Calculated properties

GeSi<sub>5</sub> in Pmma, orthorhombic, -2.4% uniaxial strain along [010] by PET-MAD-S 1.6 (machine-learned potential) -> average volume per atom 20 Å3/atom
tulameenite (FePt<sub>2</sub>Cu) by GGA-PBEsol (remark: not the ground state) -> average volume per atom 13 Å3/atom
LiRuPb2 in Fm-3m by MS2 -> average volume per atom 19 Å3/atom
CaPbTi<sub>2</sub>O<sub>6</sub> in P4/mmm, tetragonal by SevenNet-l3i5 (machine-learned potential) -> average volume per atom 12 Å3/atom